Computed values

## Li2NiO3 (space group C2/m)
r2SCAN+U+rVV10 results
smallest principal effective mass of holes: 1.56 m₀
maximum eigenvalue of the hole effective-mass tensor: 6.32 m₀
abs(Ev↑ − Ev↓): 0.00 eV
separation ΔE between the top valence band and the next lower band at the hole band edge: 0.21 eV

## (02-1)-oriented triclinic Fe-Ni compound Fe4Ni3 surface (space group P-1)
r2SCAN results
electron work function: 4.91 eV

## CdZn4Te5 (space group I-4)
r2SCAN+rVV10 results
mass density: 5.74 g/cm3
energy above the lowest-energy combination of other phases: 4 meV per atom
cohesion energy: 2.58 eV atom⁻¹

## geikielite (MgTiO3) (space group R-3)
DD-RSH-CAM results
calculated Eg: 6.77 eV
measured: band gap 3.7 eV (geikielite)

## monoclinic lead hafnium zirconium oxide (Pb2HfZrO6) (space group Cm), (111)-oriented surface
r2SCAN results
E_surf: 1.18 J/m²

## cubic Lu-Co compound LuCo3 (space group Pm-3m)
r2SCAN results
E_f: 0.11 eV atom⁻¹

## trigonal ruthenium platinum boride (Ru15PtB24) (space group P3m1)
r2SCAN results
calculated Eg: 0.00 eV

## triclinic silver bismuth copper oxide (Ag2BiCuO4) (space group P1)
r2SCAN results
mass density: 8.02 g/cm3
energy above the lowest-energy combination of other phases: 88 meV per atom
cohesion energy: 3.49 eV atom⁻¹

## orthorhombic GeSi3O5 (space group Cmc21)
HSE06 results
atomic volume: 19.8 Å3/atom

## orthorhombic SrV2O6 (strontium metavanadate) (space group Pnma)
HISS results
calculated bandgap energy Eg from HISS: 5.04 eV
calculated HISS minimum direct gap minus fundamental gap: 0.03 eV

## PdIr7N16 (space group P1)
r2SCAN results
net spin moment: 0.00 μB per atom

## orthorhombic cerium ruthenium boride (CeRuB2) (space group Pnma)
r2SCAN results
net spin moment: 0.00 μB per atom

## monoclinic SiAs2Se4 (space group Cm)
rev-vdW-DF2 results
calculated Eg: 0.16 eV

## orthorhombic Ti-Nb compound TiNb2 (space group Cmcm), no spin
r2SCAN results
E_f: 0.06 eV atom⁻¹

## (100)-oriented monoclinic Sc2GeTe4 surface (space group C2/m)
r2SCAN+rVV10 results
ionization energy: 4.95 eV

## (110)-oriented cubic Mn-Ni-Al compound MnNi4Al3 surface (space group Im-3m)
RPBE results
RPBE adsorption energy of H: -0.36 eV
RPBE adsorption energy of S: -1.64 eV
ΔE_H* − ΔE_S* (RPBE): 1.28 eV